Simulation summary

Q: What does r2SCAN on HSE06 geometries give for iridium substituting for silicon in 4H-carborundum (4H polytype, charge -2, spin 3/2, on the hexagonal site of Si, about C3v symmetry, nucleus: Si with 4 C at 1.83 to 1.90 Å, 3.09 Å from the atom with the most spin, mean of 3 alike) (remark: the isotropic part lacks core polarization)?
A: The Fermi-contact hyperfine coupling a for silicon-29 is -9.52 MHz and the axial spin-dipolar term b of the ²⁹Si A-tensor (A∥ = a_iso + 2b) is -0.38 MHz.

Task: estimate the r2SCAN on HSE06 geometries result for C on Si's site next to In on Si's site in diamond cubic Si [Fd-3m] (charge 0, spin 1/2, about Cs symmetry, nucleus: Si with 4 Si at 2.36 Å, 3.78 Å from the atom with the most spin, mean of 2 alike, the lower in isotropic coupling's size of 2 such) (remark: the cell is far too small for this state; the isotropic part lacks core polarization).
Answer: Fermi-contact hyperfine coupling a for silicon-29 -3.54 MHz and axial spin-dipolar term b of the ²⁹Si A-tensor (A∥ = a_iso + 2b) -1.99 MHz